Calculated properties

Calculations on MgLa2Al (space group Fm-3m) with SG4 yield an electronic DOS in a window of about ±0.2 eV centered on the Fermi energy of 0.831 states/eV per atom and a mean Fermi speed of 2.817 10⁵ m/s. With HISS, we obtain for VNi (space group Cmmm) (on the lattice of VRh) an electronic DOS in a window of about ±0.2 eV centered on the Fermi energy of 0.734 states/eV per atom and a mean Fermi speed of 2.819 10⁵ m/s. Calculations on L12 Pt3Ag (-1% uniaxial strain along [110]) with WC+SOC (remark: doubtful) yield an electronic DOS in a window of about ±0.2 eV centered on the Fermi energy of 0.985 states/eV per atom. With PBEsol, we obtain for PdPt2Al3 (space group P4/mmm) (on the lattice of PdNi2Al3) an electronic DOS in a window of about ±0.2 eV centered on the Fermi energy of 0.298 states/eV per atom, a directionally averaged bare plasma frequency of 7.761 eV, a Drude ħω_p (ab-plane component) of 8.009 eV, a free-carrier plasma energy in the c direction of 7.239 eV, a direction-averaged ρλ of 8.272 10⁻¹⁶ Ω m² and an ab-plane ρ × λ of 7.545 10⁻¹⁶ Ω m². With revTPSS, we obtain for ZrHfNbN3 (space group P3m1) an electronic DOS in a window of about ±0.2 eV centered on the Fermi energy of 0.341 states/eV per atom. Calculations on CaGeN (space group P4/nmm) (+2% uniaxial strain along [001]) with PBEsol yield an electronic DOS in a window of about ±0.2 eV centered on the Fermi energy of 0.174 states/eV per atom, an elastic strain energy of 4.833 meV atom⁻¹ and a uniaxial normal stress (compression negative) of 4.795 GPa. Calculations on Y4AsP2Se (space group P2/m) (+0.75% biaxial strain in the (001) plane) with HSE06 yield an electronic DOS in a window of about ±0.2 eV centered on the Fermi energy of 0.199 states/eV per atom, an elastic strain energy of 1.325 meV atom⁻¹ and a direction-averaged in-plane stress σ_ip (positive for tension) of 1.223 GPa. Calculations on TiAuAl2 (space group P4/mmm) with r²SCAN yield an electronic DOS in a window of about ±0.2 eV centered on the Fermi energy of 0.436 states/eV per atom, a mean Fermi speed of 5.328 10⁵ m/s, a directionally averaged bare plasma frequency of 4.776 eV, a Drude ħω_p (ab-plane component) of 4.572 eV, a free-carrier plasma energy in the c direction of 5.160 eV and a direction-averaged ρλ of 12.78 10⁻¹⁶ Ω m². Calculations on NbCu (space group P4/mmm) with LDA yield an electronic DOS in a window of about ±0.2 eV centered on the Fermi energy of 0.832 states/eV per atom and a mean Fermi speed of 5.226 10⁵ m/s. Calculations on MoSi2-type Au2Al (-0.5% biaxial strain in the (001) plane) with HSE12 yield an electronic DOS in a window of about ±0.2 eV centered on the Fermi energy of 0.197 states/eV per atom, a mean Fermi speed of 13.63 10⁵ m/s, an elastic strain energy of 0.509 meV atom⁻¹ and a direction-averaged in-plane stress σ_ip (positive for tension) of -0.888 GPa. Calculations on NiGaP (space group F-43m) (on the lattice of NiAlP) with PBEsol yield an electronic DOS in a window of about ±0.2 eV centered on the Fermi energy of 0.284 states/eV per atom, a mean Fermi speed of 6.302 10⁵ m/s and a highest spin moment of any atom of 0.000 Bohr magnetons. With HSE06, we obtain for CaNiZn (space group Imma) (on the lattice of CaNiAu) an electronic DOS in a window of about ±0.2 eV centered on the Fermi energy of 0.492 states/eV per atom. With PBEsol, we obtain for Cu3Au-type HfIr3 (at 2 GPa) an electronic DOS in a window of about ±0.2 eV centered on the Fermi energy of 0.688 states/eV per atom and a mean Fermi speed of 5.075 10⁵ m/s. With LDA (VWN), we obtain for Zr4GeSi (space group I422) (-1.5% biaxial strain in the (100) plane) an electronic DOS in a window of about ±0.2 eV centered on the Fermi energy of 0.494 states/eV per atom. With HSE06, we obtain for Sn6PbSi3 (space group R3m) an electronic DOS in a window of about ±0.2 eV centered on the Fermi energy of 0.083 states/eV per atom. Calculations on LaMo2Ga2C (space group P4/mmm) with HSE06 yield an electronic DOS in a window of about ±0.2 eV centered on the Fermi energy of 0.338 states/eV per atom, a polycrystalline shear modulus in the Voigt-Reuss-Hill approximation of 109.5 GPa, a Young's modulus (Voigt–Reuss–Hill average) of 266.4 GPa, an elastic tensor component C11 of 382.4 GPa, an elastic tensor component C12 of 68.18 GPa and an elastic tensor component C13 of 77.88 GPa.